Calculated properties

Calculations on $\mathrm{Si_{Hf}}$–$\mathrm{Ti_{Hf}}$ in monoclinic hafnium oxide [P2$_{1}$/c] (charge -1, spin 1/2, about C1 symmetry, nucleus: O with 1 Ti at 2.07 Å and 3 Hf at 2.17 to 2.26 Å, 2.07 Å from the atom with the most spin) with DFT-HSE06 yield an a$_{iso}$(¹⁷O) of 2.48 MHz, an A$_{dip}$(¹⁷O) (A∥ = A$_{iso}$ + 2A_dip) of -1.49 MHz, a net unpaired spin inside the atomic Voronoi polyhedron of 0.009 electrons and an atomic p spin population ρ$_{p}$ (PAW sphere) of -0.003 electrons.

Calculations on $\mathrm{Ga_{Al}}$–$\mathrm{Si_{Al}}$ in alpha-alumina [R$\bar{3}$c] (charge 0, spin 1/2, about C3 symmetry, nucleus: O with 4 Al at 1.86 to 2.00 Å, 3.09 Å from the atom with the most spin, mean of 3 alike) with DD-PBE0 on HSE06 geometries (remark: this charge is never the stable one) yield an a$_{iso}$(¹⁷O) of -7.04 MHz, an A$_{dip}$(¹⁷O) (A∥ = A$_{iso}$ + 2A_dip) of -0.63 MHz, a ¹⁷O NQCC of 2.27 MHz and a net unpaired spin inside the atomic Voronoi polyhedron of 0.007 electrons.

Calculations on substitutional vanadium on the Zr site in monoclinic zirconia (charge -2, spin 3/2, about C1 symmetry, nucleus: O with 3 Zr at 2.10 to 2.23 Å and 1 V at 2.26 Å, 2.26 Å from the atom with the most spin) with DD-PBE0 on HSE06 geometries yield an a$_{iso}$(¹⁷O) of -1.61 MHz, an A$_{dip}$(¹⁷O) (A∥ = A$_{iso}$ + 2A_dip) of 0.59 MHz, a ¹⁷O NQCC of 0.41 MHz and a net unpaired spin inside the atomic Voronoi polyhedron of 0.032 electrons.